Within r2SCAN shifted to the HSE06 gap + spin-orbit coupling, Bi<sub>3</sub>TiSbO<sub>9</sub> in P2<sub>1</sub> is found to have a RI at 589 nm (along c) of 2.38, an index of refraction along b at a wavelength of 589 nm of 2.40 and a n(589 nm) for E ⊥ bc of 2.43. Within r2SCAN+U shifted to the HSE06 gap, Sr<sub>4</sub>Fe<sub>4</sub>O<sub>11</sub> in Pnnm is found to have a refractive index for 589 nm light polarised parallel to the a-axis of 1.74, an index of refraction along b at a wavelength of 589 nm of 2.63 and a RI at 589 nm (along c) of 1.52. C<sub>9</sub>H<sub>4</sub>N<sub>2</sub>O<sub>4</sub>Pb in P2<sub>1</sub>/c was studied in r2SCAN+rVV10 shifted to the HSE06 gap, where its refractive index along c* at a wavelength of 589 nm equals 1.76, its refractive index for 589 nm light polarised parallel to the a-axis equals 2.10 and its index of refraction along b at a wavelength of 589 nm equals 2.23. Within r2SCAN+rVV10 shifted to the HSE06 gap, C9H8MgN2O6 in Cc is found to have a refractive index at 13° from [001] at a wavelength of 589 nm of 1.58, a 589 nm refractive index along an indicatrix axis inclined at 21° to a of 1.85 and an index of refraction along b at a wavelength of 589 nm of 1.95. C31H32BrN3O3 in P1 was studied in r2SCAN+rVV10 shifted to the HSE06 gap, where its refractive index at 44° from [001] at a wavelength of 589 nm equals 1.65, its refractive index at 589 nm in a direction 11° from the b axis equals 1.81 and its 589 nm refractive index along an indicatrix axis inclined at 30° to a equals 1.97. Within r2SCAN+rVV10 shifted to the HSE06 gap, C14H15BrN2O in P21 is found to have a refractive index at 42° from [001] at a wavelength of 589 nm of 1.66, an index of refraction along b at a wavelength of 589 nm of 1.78 and a 589 nm refractive index along an indicatrix axis inclined at 33° to a of 1.80. Within r2SCAN+rVV10 shifted to the HSE06 gap, Na<sub>3</sub>Ag<sub>3</sub>Sb<sub>2</sub> in R-3m is found to have a n<sub>⊥c</sub> (λ = 589 nm) of 3.97 and a RI at 589 nm (along c) of 5.38. Na<sub>2</sub>Ni<sub>3</sub>F<sub>8</sub> in C2/m was studied in r2SCAN+U shifted to the HSE06 gap, where its n(589 nm) for E ⊥ bc equals 1.44, its RI at 589 nm (along c) equals 1.46 and its index of refraction along b at a wavelength of 589 nm equals 1.47. Rb<sub>2</sub>LiCrBr<sub>6</sub> in P-3m1 was studied in r2SCAN+U+rVV10 shifted to the HSE06 gap, where its n<sub>⊥c</sub> (λ = 589 nm) equals 1.95 and its RI at 589 nm (along c) equals 1.93. Within r2SCAN+rVV10 shifted to the HSE06 gap, RbInSnCl6 in P312 is found to have a n<sub>⊥c</sub> (λ = 589 nm) of 1.85 and a RI at 589 nm (along c) of 1.80. Within r2SCAN shifted to the HSE06 gap, Ba<sub>2</sub>Cu(AsO<sub>4</sub>)<sub>2</sub> in C2/m is found to have a RI at 589 nm (along c) of 1.66, a n(589 nm) for E ⊥ bc of 1.71 and an index of refraction along b at a wavelength of 589 nm of 1.73. Ba2LaSbO6 in R-3 was studied in r2SCAN shifted to the HSE06 gap, where its n<sub>⊥c</sub> (λ = 589 nm) equals 1.98 and its RI at 589 nm (along c) equals 1.96. C4H8BrNO2 in P212121 was studied in r2SCAN+rVV10 shifted to the HSE06 gap, where its refractive index for 589 nm light polarised parallel to the a-axis equals 1.66, its index of refraction along b at a wavelength of 589 nm equals 1.69 and its RI at 589 nm (along c) equals 1.64. C<sub>8</sub>H<sub>22</sub>I<sub>4</sub>N<sub>2</sub>Pb in P2<sub>1</sub>/c was studied in r2SCAN shifted to the HSE06 gap + spin-orbit coupling, where its n(589 nm) for E ⊥ bc equals 2.08, its index of refraction along b at a wavelength of 589 nm equals 2.23 and its RI at 589 nm (along c) equals 2.25. BaZrN<sub>2</sub> in I-42d was studied in r2SCAN shifted to the HSE06 gap, where its n<sub>⊥c</sub> (λ = 589 nm) equals 2.66 and its RI at 589 nm (along c) equals 2.53. Within r2SCAN+U+rVV10 shifted to the HSE06 gap, Cs<sub>2</sub>PbMnBr<sub>6</sub> in P-3m1 is found to have a n<sub>⊥c</sub> (λ = 589 nm) of 1.93 and a RI at 589 nm (along c) of 1.99. Within r2SCAN+rVV10 shifted to the HSE06 gap, Ca<sub>3</sub>PbCl<sub>8</sub> in R-3m is found to have a n<sub>⊥c</sub> (λ = 589 nm) of 1.84 and a RI at 589 nm (along c) of 1.77. Cs<sub>4</sub>Ge(P<sub>2</sub>S<sub>6</sub>)<sub>2</sub> in C2/c was studied in r2SCAN+rVV10 shifted to the HSE06 gap, where its index of refraction along b at a wavelength of 589 nm equals 2.08, its 589 nm refractive index along an indicatrix axis inclined at 4° to a equals 2.18 and its 589 nm index of refraction with vibration direction nearly normal to (001) equals 2.27. Within r2SCAN+rVV10 shifted to the HSE06 gap, Cs<sub>3</sub>Pr<sub>2</sub>PmS<sub>6</sub> in C2/m is found to have a refractive index along c* at a wavelength of 589 nm of 2.22, an index of refraction along b at a wavelength of 589 nm of 2.32 and a refractive index for 589 nm light polarised parallel to the a-axis of 2.32. SrCoOSe in P6<sub>3</sub>mc was studied in r2SCAN shifted to the HSE06 gap, where its n<sub>⊥c</sub> (λ = 589 nm) equals 2.31 and its RI at 589 nm (along c) equals 2.12. Within r2SCAN+rVV10 shifted to the HSE06 gap, Pb2NpS4 in Pbam is found to have a refractive index for 589 nm light polarised parallel to the a-axis of 3.29, an index of refraction along b at a wavelength of 589 nm of 2.98 and a RI at 589 nm (along c) of 3.23. Li<sub>3</sub>ScSe<sub>3</sub> in R-3 was studied in r2SCAN shifted to the HSE06 gap, where its n<sub>⊥c</sub> (λ = 589 nm) equals 2.48 and its RI at 589 nm (along c) equals 2.50. Within r2SCAN+rVV10 shifted to the HSE06 gap, CsK2Ag3Sb2 in R-3m is found to have a n<sub>⊥c</sub> (λ = 589 nm) of 3.74 and a RI at 589 nm (along c) of 3.93. PmOI in P4/nmm was studied in r2SCAN+rVV10 shifted to the HSE06 gap, where its n<sub>⊥c</sub> (λ = 589 nm) equals 2.23 and its RI at 589 nm (along c) equals 2.11. Within r2SCAN shifted to the HSE06 gap, Na3InCr2Se6 in C2/m is found to have a 589 nm index of refraction with vibration direction nearly normal to (001) of 2.92, an index of refraction along b at a wavelength of 589 nm of 3.47 and a 589 nm refractive index along an indicatrix axis inclined at 3° to a of 3.50. Rb<sub>2</sub>CuBr<sub>2</sub>Cl<sub>2</sub> in Cmce was studied in r2SCAN+rVV10 shifted to the HSE06 gap, where its refractive index for 589 nm light polarised parallel to the a-axis equals 1.97, its index of refraction along b at a wavelength of 589 nm equals 2.02 and its RI at 589 nm (along c) equals 2.02. Within r2SCAN shifted to the HSE06 gap, ZnTa2(P2O7)3 in P21/c is found to have a 589 nm refractive index along an indicatrix axis inclined at 6° to a of 1.70, an index of refraction along b at a wavelength of 589 nm of 1.71 and a 589 nm index of refraction with vibration direction nearly normal to (001) of 1.74. K<sub>4</sub>PaNp<sub>3</sub>O<sub>12</sub> in C2/m was studied in r2SCAN shifted to the HSE06 gap, where its index of refraction along b at a wavelength of 589 nm equals 2.01, its RI at 589 nm (almost normal to the bc plane) equals 2.02 and its refractive index at 3° from [001] at a wavelength of 589 nm equals 2.12. Within r2SCAN+rVV10 shifted to the HSE06 gap, Cs<sub>2</sub>InAs in Amm2 is found to have a refractive index for 589 nm light polarised parallel to the a-axis of 3.54, an index of refraction along b at a wavelength of 589 nm of 2.12 and a RI at 589 nm (along c) of 2.88. RaCuFeF7 in C2 was studied in r2SCAN+U shifted to the HSE06 gap, where its index of refraction along b at a wavelength of 589 nm equals 1.56, its refractive index at 16° from [001] at a wavelength of 589 nm equals 1.56 and its 589 nm refractive index along an indicatrix axis inclined at 12° to a equals 1.58. ordered WSe<sub>0.5</sub>S<sub>1.5</sub> in P-6m2 was studied in r2SCAN+rVV10 shifted to the HSE06 gap, where its n<sub>⊥c</sub> (λ = 589 nm) equals 4.66 and its RI at 589 nm (along c) equals 3.09. Ca<sub>2</sub>ZnN<sub>2</sub> in I4/mmm was studied in r2SCAN shifted to the HSE06 gap, where its n<sub>⊥c</sub> (λ = 589 nm) equals 2.35 and its RI at 589 nm (along c) equals 3.03.